When Ga on Al's site next to Y on Al's site in α-Al2O3 [R-3c] (charge +1, spin 1/2, about C1 symmetry, nucleus: Y with 8 O at 2.07 to 3.07 Å, part of the defect, 4.24 Å from the atom with the most spin) is calculated with DD-PBE0 on HSE06 geometries (remark: the isotropic part lacks core polarization), the ⁸⁹Y isotropic hyperfine coupling constant is -5.34 MHz and the ⁸⁹Y dipolar hyperfine coupling constant T (A∥ = A_iso + 2T) is -1.69 MHz.
We ran PBEsol on HSE06 geometries on F incorporated on the O sublattice complexed with N incorporated on the O sublattice in C-type yttrium oxide (charge +1, spin 1/2, about C1 symmetry, nucleus: Y with 4 O at 2.16 to 2.30 Å, 1 N at 2.31 Å and 1 F at 2.53 Å, 2.31 Å from the atom with the most spin) (remark: the isotropic part lacks core polarization) and found that its ⁸⁹Y isotropic hyperfine coupling constant is 7.25 MHz and its ⁸⁹Y dipolar hyperfine coupling constant T (A∥ = A_iso + 2T) is -0.03 MHz.
When Y incorporated on the Al sublattice complexed with the Al vacancy in 2H-aluminum nitride (charge -1, spin 1, about Cs symmetry, nucleus: Y with 5 N at 2.10 to 2.59 Å, part of the defect, 4.19 Å from the atom with the most spin) is calculated with DD-PBE0 on HSE06 geometries (remark: the isotropic part lacks core polarization), the ⁸⁹Y isotropic hyperfine coupling constant is 0.99 MHz and the ⁸⁹Y dipolar hyperfine coupling constant T (A∥ = A_iso + 2T) is -0.49 MHz.